Within HSE06, Rh3Ga2Al2 (0001) in No. 166 (6.7 Å thick) is found to have a calculated band-gap energy of 0.00 eV.